| crystal | space group | case | theory | remark | result | experimental value |
|---|---|---|---|---|---|---|
| Li2NiBr5 | Cm | - | PBEsol | doubtful: the gap is so narrow that the bands may be crossed or inverted | calculated band gap E_g 0.09 eV | - |
| Nb2Re2S7Te | Pm | - | HSE06+D3(BJ) | - | calculated lowest direct band-gap energy E_dir 1.679 eV; directionally averaged hole effective mass (harmonic mean) 1.432 mₑ | - |
| polar orthorhombic ZrO2 | - | +4.5% [010]/[100] shear strain | LDA | - | calculated band gap E_g 3.77 eV | ZrO2 (phase not stated): band gap 5.8 eV (gate oxide) |
| Pd2Cd | C2/m | - | HSE06 | - | calculated band gap E_g 0.00 eV | - |
| rock-salt ScN | Fm-3m | (110) in-plane biaxial strain of +1.5%, no out-of-plane cell relaxation | LDA | - | N(E) within ~0.2 eV of E_F 0.031 states/eV per atom; strain energy 8.321 meV per atom; ⟨σ_∥⟩ (tension positive) 8.053 GPa | - |
| Cs4MgCdGe2 | C2/m | - | r2SCAN+rVV10 | doubtful: it includes the strain energy of another functional's geometry | E_form -0.20 eV per atom | - |
| γ-WO3 | - | (010) in-plane biaxial strain of +1.5% | HSE06 | doubtful | directionally averaged hole effective mass (harmonic mean) 1.527 mₑ | - |
| Cs2LiFeCl6 | Fm-3m | - | HSE06 | not the ground state | max. atomic spin moment m_s 4.115 Bohr magnetons | - |
| Ba3PbO4 | Amm2 | - | SevenNet-0 (machine-learned potential) | - | V/N 21.5 Å^3/atom | - |
| Tm2O2Te | P-3m1 | - | HSE06 | doubtful: the run may have ended in a false, metastable or unconverged electronic or spin state | calculated band gap E_g 0.00 eV | - |
| CrIn | Fd-3m | - | r2SCAN+rVV10 | - | N(E) within ~0.2 eV of E_F 0.464 states/eV per atom; ⟨v_F⟩ 6.373 10⁵ m/s; max. atomic spin moment m_s 3.941 Bohr magnetons | - |
| Nb2GaC | R-3m | - | PBEsol+SOC | doubtful: it includes the strain energy of another functional's geometry | E_form -0.53 eV per atom | - |
| Y7In2Se3 | C2/m | (001) in-plane biaxial strain of -1.5% | r²SCAN | - | strain energy 3.661 meV per atom; ⟨σ_∥⟩ (tension positive) -1.433 GPa | - |
| Ni2SbAsO8 | Imm2 | - | PBEsol | - | magnetization M 0.16 μ_B/atom | - |
| U3ReO12 | Im-3m | (110) in-plane biaxial strain of +2.25% | r²SCAN | - | V/N 17.3 Å^3/atom | - |
| In2Zr2Se3S3 | Pm | (001) in-plane biaxial strain of +3% | LDA | - | calculated band gap E_g 0.00 eV | - |